First-principles data

| formula | case | theory | remark | thermochemical threshold E$_{th}$(0 K) [eV] |
|---|---|---|---|---|
| gas-phase ion-pair formation e⁻ + 4-ClC6H4NH2 → C6H5ClN⁺ (SMILES [NH]c1ccc(Cl)cc1) + H⁻ + e⁻ | parent molecule: 4-chloroaniline | PBE0-D3(BJ)//ωB97X-D3(BJ) | not checked against measurements | 11.11 |
| ion-pair production in the gas phase (e + GeI$_{4}$ → GeI$_{3}$⁺ + I⁻ + e) | - | PBE0-D3(BJ)//ωB97X-D3(BJ) | not checked against measurements | 6.94 |
| the gas-phase ion-pair formation e⁻ + NiClBr → NiBr⁺ + Cl⁻ + e⁻ | - | ωB97M-V//ωB97X-D3(BJ) | not checked against measurements; a ground state's spin is unsure | 9.07 |
| the gas-phase dissociative electron attachment e⁻ + Ga(O2CH) → Ga + O2CH⁻ | - | PBE0-D3(BJ)//ωB97X-D3(BJ) | not checked against measurements | 1.28 |